Compound, Space group, Case, Functional, Remark, Result
extra Mo atom in densified amorphous SiO₂, -, "net charge 0, mean of the cells", DFT (r2SCAN), not checked against measurements; the glass is a bond-switching model, barrier to migrate 10 Å from its lowest site 2.43 eV
a-In–Ga–Zn–O with cation ratio In:Ga:Zn = 2:3:1, -, "Ga atom (bonded to 5 O; 3.97 Å from the defect) at an O vacancy holding one H (charge -1; as H on metal; the missing O was bonded to 3 In; nearest metals In at 1.8 Å, In at 2.3 Å, In at 2.5 Å, Zn at 2.9 Å and Ga at 3.0 Å)", DFT (r2SCAN), "such values missed their lab check; a learned potential made the glass; metals trap two of the electrons, and in HSE06 such forms are almost never as stable as charge +1", quadrupole coupling C_Q of ⁷¹Ga -8.9 MHz; field-gradient asymmetry η 0.25
Ga vacancy with 3 extra H atoms near the Al₂SiO₅/GaN(0001) interface, -, "3.5 Å inside GaN from interface 1, Al₂SiO₅/GaN on the (0001) Ga face", DFT (r2SCAN), one site in one model; a metastable level in HSE06; the same calculation in HSE06 missed its lab check, transition level above valence band of GaN (+1/0) 0.01 eV
Al(CH₃)₃I* + ZrI₃* → Al(CH₃)₂I* + Zr(CH₃)I₃* over Al-terminated ZrAl₃(110) in the D0_23 structure, -, -, rev-vdW-DF2, "this method missed its lab check; an adsorbate has partly split; the saddle is only one stage's, and another may be higher; the barrier may be too low, as DFT didn't follow the whole path; DFT didn't follow the whole path", activation barrier from the separately adsorbed reactants 0.36 eV
interstitially incorporated Al in amorphous GeSe₂, -, mean over the most stable site of each cell, PBEsol on r²SCAN geometries, "not checked against measurements; a learned potential made the glass; the guest binds to a flaw of the glass in some cells; a charge between them is left out, as it didn't stay on the guest; inside a band", transition level above valence band (+3/+1) -0.47 eV
bare anatase TiO2(101), -, "C atom (in C4F6; bonded to F and 2 C; one of 2 alike) of reacted hexafluorobutadiene (rearranged), coverage 0.86 per nm²", HSE06 ΔSCF on r²SCAN+rVV10 geometries, not checked against measurements; other products may be lower, core-level C 1s binding-energy shift (relative to C bonded to 2 C and F in gaseous C4F6) 0.05 eV
"hydroxylated α-Al2O3(0001), with 15.3 bridging OH per nm²", -, "C atom (in a molecule with no bond to the surface; bonded to H, 2 C and Ru; one of 5 alike) of intact adsorbed (2,4-dimethylpentadienyl)(ethylcyclopentadienyl)ruthenium, coverage 0.73 per nm²", HSE06 ΔSCF on r²SCAN+rVV10 geometries, "its lab check passed, but had no case like this", "core-level C 1s binding energy (from the vacuum level of the adsorbate-free surface, calibrated to one measured line) 289.07 eV"
amorphous In-Zn oxide (In:Zn = 2:1), -, "Zn atom (bonded to 4 O; 2.95 Å from the defect) at interstitial H (charge +1; as a hydroxyl; nearest metals Zn at 2.4 Å, Zn at 2.5 Å, Zn at 2.5 Å, In at 2.8 Å and Zn at 2.9 Å)", HSE06 on r²SCAN geometries, such values missed their lab check; a learned potential made the glass, quadrupole coupling C_Q of ⁶⁷Zn 26.5 MHz
a-Ga-Zn-O (cation ratio Ga:Zn = 5:1), -, "O atom (bonded to 3 Ga; 2.80 Å from the defect) at an O vacancy holding two H (charge +2; as one H on metal and a hydroxyl; the missing O was bonded to 3 Ga; nearest metals Ga at 1.8 Å, Ga at 2.0 Å, Ga at 2.2 Å, Ga at 3.1 Å and Zn at 3.6 Å)", DFT (r2SCAN), "not checked against measurements; a learned potential made the glass; without the cell's charged background, about 0.2 eV higher per unit of positive charge; with the core hole its sign may differ", initial-state O 1s binding-energy shift (relative to its element's mean in the defect-free film) 0.64 eV; initial-state O 1s binding-energy shift (relative to the same atom without the defect) 0.42 eV
gaseous Sn(SiMe3)Cl3, -, name: trichloro(trimethylsilyl)tin, G0W0@ωB97X-D3(BJ)//ωB97X-D3(BJ), not checked against measurements, "binding energy of occupied level 8 (counted from the highest, with levels of like energy grouped) 14.7 eV; binding energy of occupied level 9 (counted from the highest, with levels of like energy grouped) 15.2 eV; binding energy of occupied level 10 (counted from the highest, with levels of like energy grouped) 15.9 eV; binding energy of occupied level 11 (counted from the highest, with levels of like energy grouped) 17.3 eV; binding energy of occupied level 12 (counted from the highest, with levels of like energy grouped) 22.9 eV; binding energy of occupied level 13 (counted from the highest, with levels of like energy grouped) 23.8 eV"
the reaction Ir(hfac)(CO)2* → Ir(hfac)(CO)* + CO* on Ir(111) precovered with 4.3 C2H5 per nm², -, "1.61 nm² cell, hfac: hexafluoroacetylacetonate", harmonic transition-state theory on optB88-vdW//rev-vdW-DF2, "the same calculation in rev-vdW-DF2 missed its lab check on clean surfaces' barriers; any barrier to entering the layer is left out; may be too fast, as any rise to the separated fragments isn't counted", "log10 of the reaction probability per collision from the gas (300 °C, if the layer doesn't block it) 0.0"
an O vacancy with added 2 H near the interface of orthorhombic Hf0.5Zr0.5O2(100) on amorphous SiO2, -, 5.7 Å into the amorphous SiO2 from interface 1, HISS, one site in one model; the passivant doesn't stay bonded at the defect; includes a wider rearrangement of the stack; the same calculation in HSE06 missed its lab check, transition level above valence band of orthorhombic Hf0.5Zr0.5O2 (+4/+2) 1.16 eV
amorphous InGaZnO₄ surface carrying 6.9 × 10¹⁴ OH/cm², -, "band of the O-H stretch of hydrogen-bonded OH bonded to two Zn (one mode per cell) at the reacting site before the step O-AlCl2* + H2O → O-AlCl(OH)* + HCl (earlier: AlCl3 monomer binds at O-H and loses Cl as HCl), cell covering 1.2 square nanometres", DFT-PBEsol, "not checked against measurements; one small patch, and a learned potential made the glass", "infrared intensity (per cell, field normal to the surface) 23 km/mol"
Rh(cod)Cp/purge/CH₃OH/purge cycle for thermal ALD of Rh on Rh(100), -, "doses: 10 Pa for 2 s then 100 Pa for 10 s, with 5 s purges, cod: 1,5-cyclooctadiene", a mean-field microkinetic model on rev-vdW-DF2 (worse than guessing on published processes), "this model missed its lab check; the model has no sink for the precursor's carbon, so any that stays limits growth; no growth of Rh, with solid C favoured; that may be false, as this functional puts deposition too far uphill", net Rh growth per cycle (100 °C) 0.00 atoms/nm²; net Rh growth per cycle (200 °C) 0.00 atoms/nm²; net Rh growth per cycle (300 °C) 0.00 atoms/nm²; net Rh growth per cycle (400 °C) 0.00 atoms/nm²
"Re/o-Hf₀.₅Zr₀.₅O₂/Re stack in short circuit ((111)-oriented Pca2_1 film, (0001)-oriented metal)", -, "single-domain ordered-alloy slab with 6 cation planes, hexagonal close-packed rhenium strained to match it, abrupt contacts, P = 0 for cubic fluorite", r²SCAN+rVV10, not checked against measurements, out-of-plane polarization in the film's middle as a share of the bulk's 107 %
"Si-H bond of SiH₂(SiH₃)-H, a cluster model of Si, cleaved in water by OH⁻ with N(CH₃)₄⁺", -, "1 M pre-complexed etchant, +3 explicit H2O, associative route", ωB97M-V/SMD//B3LYP-D4, this method missed its lab check, electronic energy of the reactant complex relative to the separated reactants -19.3 kJ/mol; electronic energy of the first transition state relative to the separated reactants (Si-O forms) -18.0 kJ/mol; electronic energy of the intermediate relative to the separated reactants (adduct) -31.9 kJ/mol; electronic energy of the second transition state relative to the separated reactants (Si-H breaks and H transfer) 18.5 kJ/mol; electronic energy of the product complex relative to the separated reactants -94.4 kJ/mol
oxygen interstitial close to the amorphous HfO₂/amorphous InGa₃Zn₂O₈ interface, -, "layer: amorphous HfO₂, distance from interface 2: 3.4 Å, bonded atoms: 2 Hf + 1 O (charge +2), 3 Hf (charge -2)", DFT (r2SCAN), one site in one model; the defect moves or rebonds away from this site; its depth differs with its charge; the same calculation in HSE06 missed its lab check, effective correlation energy U (charge -1) -0.23 eV
Ni2Al3, P-3m1, "Ga on Ni's site, rich limits set by the pure elements or spontaneous vacancies, ignoring other compounds", PBEsol on r²SCAN geometries, not checked against measurements, "solution energy (Ni-rich, Ga from bulk Ga) 1.55 eV; solution energy (Al-rich, Ga from bulk Ga) -0.01 eV"
Cu on Ga's site near the interface of amorphous SiO2 on amorphous InGaZnO4, -, 2.8 Å into the amorphous InGaZnO4 from interface 1, hybrid DFT (HSE06), one site in one model; the glass itself may hold the carrier; involves a charge at which the stack's own anions bond to each other, transition level above valence band of amorphous InGaZnO4 (+2/+1) 0.41 eV
H loss from adsorbed CH₂ to give CH* and H* on the Al/Rh termination of RhAl(110) after preadsorption of 5.9 Al(CH₃)/nm², -, 1.01 nm² of surface per periodic cell, harmonic transition-state theory on RPBE//rev-vdW-DF2, "the surface itself rearranges; only an estimate, as no saddle converged", log10 of the forward rate constant in s⁻¹ (200 °C) -2.3; log10 of the forward rate constant in s⁻¹ (300 °C) 0.4; log10 of the forward rate constant in s⁻¹ (400 °C) 2.3
a-In-Ga-O (cation ratio In:Ga = 3:1), -, "In atom (with a share of the trapped electrons; neighbours O at 2.05, 2.22, 2.23, 2.39 and 2.42 Å; nearest metal In at 2.95 Å; 4.48 Å from the defect) at interstitial H (charge -1; as a hydroxyl; nearest metals Ga at 2.3 Å, In at 2.7 Å, In at 2.8 Å, In at 2.9 Å and In at 3.1 Å)", DFT (r2SCAN), "a learned potential made the glass; metals trap two of the electrons, and in HSE06 such forms are almost never as stable as charge +1; includes a lasting rearrangement of the glass", gain of s electrons in the atom's sphere (relative to the same atom without the defect) 0.06
gaseous SiMe(OH)3, -, name: trihydroxy(methyl)silane, G0W0@ωB97X-D3(BJ)//ωB97X-D3(BJ), -, "binding energy of occupied level 7 (counted from the highest, with levels of like energy grouped) 14.6 eV; binding energy of occupied level 8 (counted from the highest, with levels of like energy grouped) 17.9 eV; binding energy of occupied level 9 (counted from the highest, with levels of like energy grouped) 19.3 eV"
reaction Ru(C2H5)Cp(CO)2* → RuCp(CO)2* + C2H5* on Ru(0001) precovered with 5.0 C2H5 per nm², -, 1.59 nm² of surface per periodic cell, optB88-vdW//rev-vdW-DF2, "the same calculation in rev-vdW-DF2 missed its lab check on clean surfaces' barriers; the layer rearranges into a higher form than its reference, and a lower one may exist; the search may have missed a lower arrangement of the layer; any barrier to entering the layer is left out", energy of the transition state relative to the gas-phase reactant -0.59 eV
carbon (C), "Fd3̄m, no. 227", "defect pair of Be at a substitutional site and Al at a substitutional site (Be_C–Al_C), charge -1, atom: Be with 6 C at 1.62 to 1.93 Å and 1 Al at 1.96 Å, part of the defect", r²SCAN ΔSCF, "such values missed their lab check, which had only other elements; one k-point can split like atoms by about 0.3 eV; functionals differ on Be's initial-state shifts", initial-state part of the Be 1s shift (relative to Be on C's site at charge -2) 5.47 eV; final-state (screening) part of the Be 1s shift (relative to Be on C's site at charge -2) 0.08 eV